DFT results

formula	symmetry	system	method	remark	result
LiUN2 (lithium uranium nitride)	I41/amd	(001) surface, t_film = 11.0 Å	r2SCAN meta-GGA	-	maximum site-projected spin moment 1.099 μ_B
intermetallic Ti6V7	R-3m	neutral vacant Ti site (Va_{Ti}) (14-fold site), 52-atom simulation cell	HSE06 hybrid DFT	-	density of states N(E) averaged over approximately EF ± 0.4 eV 1.275 states/eV per atom
YRh2GaSi (yttrium rhodium gallium silicide)	P4/nmm	-	AM05	-	density of states N(E) averaged over approximately EF ± 0.4 eV 0.573 states/eV per atom
intermetallic Rh5PtAl6	Cmmm	neutral vacant Al site (Va_{Al}) (next to 6 Al, 2 Pt and 6 Rh), 36-atom simulation cell	DFT (PBEsol)	-	density of states N(E) averaged over approximately EF ± 0.4 eV 0.282 states/eV per atom
La6CN2	P-1	(001) surface, t_film = 8.3 Å	DFT (PBEsol)	doubtful	density of states N(E) averaged over approximately EF ± 0.2 eV 1.139 states/eV per atom
intermetallic Zr3Pt3ZnAl2	-	(010) surface slab, approximately 12 Å in thickness, {10-10}-oriented with respect to the parent hexagonal axes	HISS+SOC	-	calculated band-gap energy 0.00 eV
intermetallic Zr2Zn3	Fdd2	(100) surface, t_film = 9.3 Å	HSE06 hybrid DFT	doubtful: it includes the strain energy of another functional's geometry	surface energy σ 1.81 J/m²
Sc5Rh2Au	Fmmm	neutral Au interstitial, 32-atom cell	r2SCAN+SOC	-	density of states N(E) averaged over approximately EF ± 0.4 eV 0.800 states/eV per atom
MgHgZnSe3	P3m1	In substituting for Hg, 1 in 4	DFT (PBEsol)	-	substitution energy E_sub 0.00 eV
Hf2TiSnZn2N2	Amm2	-	HSE06 hybrid DFT	-	calculated band-gap energy 0.00 eV
NiNbO4 (nickel niobium oxide)	I41md	(110) surface, t_film = 9.3 Å	DFT (PBEsol)	-	mean distance to the closest neighbouring atom 1.878 angstrom; vertical distance between the film's topmost and bottommost nuclei 8.869 angstrom; minimum distance between any two atoms 1.840 angstrom
intermetallic MgLaGa2Al	I-4m2	(100) surface, t_film = 10.8 Å	v2-sregTM	doubtful	density of states N(E) averaged over approximately EF ± 0.2 eV 0.388 states/eV per atom
TiMoSi	Pnma	(001) surface, 12.0 Å film	r2SCAN+D3(BJ)-ATM	doubtful: it includes the strain energy of another functional's geometry	surface energy σ 2.81 J/m²
ZnAs2 (zinc arsenide)	P43212	substitutional Hg on the Zn site (Hg_{Zn}), 1 out of 16	r2SCAN meta-GGA	-	unit-cell edge length a 5.394 angstrom; lattice parameter c 19.43 angstrom; mean distance between the dopant and its 4 nearest neighbours 2.614 angstrom; relative change in volume per atom 1.027 %
Cs2NaTiBr6	Fm-3m	-	r2SCAN meta-GGA	-	volume per atom 33.2 Å³ per atom
VMo2NbSe8 (vanadium molybdenum niobium selenide)	P-6m2	neutral interstitial H (H_{i}), relative to the pure elements, supercell of 36 atoms	PET-OMat-S (machine-learned potential)	doubtful: it includes the strain energy of another functional's geometry	defect formation energy -0.08 eV
Ta2Al	I41/amd	(001) surface, 12.9 Å film	v2-sregTM	-	work function φ 4.59 eV
Na2LiCoH6 (sodium lithium cobalt hydride)	-	(110) surface slab, thickness ≈ 7 Å, F substituted for the outermost H	DFT (PBEsol)	-	electron affinity χ 4.21 eV
intermetallic RhPd	-	(11-20) surface slab, thickness ≈ 10 Å, Li substituted for the outermost Pd	DFT (PBEsol)	-	mean distance to the closest neighbouring atom 2.604 angstrom; thickness t measured between outermost atomic centres 8.308 angstrom; distance from a substituted site to the nearest host atom in the film 2.609 angstrom
PbTe3	P4/nmm	(100) surface, 6.7 Å film	HSE06 hybrid DFT	doubtful: it includes the strain energy of another functional's geometry	surface energy σ 0.23 J/m²
Ba2In2O5 (barium indium oxide)	C2/m	substitutional K on the Ba site (K_{Ba}), with 12.5% potassium	r2SCAN meta-GGA	-	calculated highest occupied to lowest unoccupied eigenvalue gap 0.933 eV
intermetallic Ti4IrAu	P4/mmm	(101) surface, t_film = 11.6 Å	r2SCAN+SOC	-	work function φ 3.24 eV
intermetallic LaNiIn	P-62m	-	DFT (PBEsol)	-	E_f -0.48 eV/atom
γ-PdCl2	-	two-dimensional (2D) nanosheet, thickness of 4 layers	r2SCAN+rVV10	-	directionally averaged hole effective mass (harmonic mean) 1.280 m₀